Simulation summary

β-CdC₂O₄, B replacing C (BC), 1 out of 8 by HSE06 -> theoretical max. energy gap near EF 2.389 eV, theoretical gap between the highest occupied and lowest unoccupied levels 2.389 eV, total spin magnetic moment of the cell 1 Bohr magnetons, largest local spin magnetic moment μ_spin 0.127 Bohr magnetons
TiFe₂Ga (Fm3̄m, cubic), neutral missing Fe atom (VFe), 32-atom cell, chemical potentials of the pure elements by PET-OMat-S (machine-learned potential) -> E_form 0.99 eV
MgCd₂Hg₂S₅ (I4̄m2, tetragonal) by PET-OMat-S (machine-learned potential) (remark: without LO-TO splitting) -> maximum zone-center phonon frequency (no LO-TO splitting) 332 cm-1
SrRuOsO₆ (P312, trigonal), (112̄0) surface, 10.5 Å thin film by HSE06 (remark: doubtful) -> ionization energy 5.54 eV
CsUAuTe₃ (Cmcm, orthorhombic), (110) surface, 12.5 Å thin film by LDA -> magnetization M 0.33 Bohr magnetons per atom
La3LuTe2SeS (Pm) by r2SCAN -> volume per atom 28.9 Å^3/atom
ScNiC₂ (P4/nmm, tetragonal), (100) surface, 5.0 Å thin film by HSE06 -> D(E) averaged from about 0.2 eV below to about 0.2 eV above EF 0.254 states/eV per atom
MgGaAlSe₃Te (P1, triclinic), neutral Ga antisite on the Te site (GaTe), periodic cell with 35 atoms by WC -> total spin magnetic moment of the cell 1 Bohr magnetons, largest local spin magnetic moment μ_spin 0.402 Bohr magnetons
LaPdAuSn₂ (P4/nmm, tetragonal) by r²SCAN+SOC -> D(E) averaged from about 0.4 eV below to about 0.4 eV above EF 0.401 states/eV per atom
WMoSeTe3, S substituting for Te (site 1 of 3) in a sheet, 1 in 18 by revTPSS (remark: doubtful) -> ionization energy 5.10 eV
BaScAu (P4/nmm), Hf substituting for Sc, 1 in 8 by r2SCAN -> D(E) averaged from about 0.4 eV below to about 0.4 eV above EF 1.219 states/eV per atom
CaAuAl (P6̄2m, hexagonal), (101̄0) surface, 6.2 Å thin film by PET-OMAD-S (machine-learned potential) -> surface energy γ 0.88 J/m2